DFT results

crystal, symmetry, theory, bulk modulus B0 [GPa]
In₅GaAsP₂Sb₃, Pm, PET-MAD-S 1.6 (machine-learned potential), 52